AlGa2InP4 in Pm, under biaxial strain of +1% in the (010) plane by HSE06@PBE => calculated band gap 1.72 eV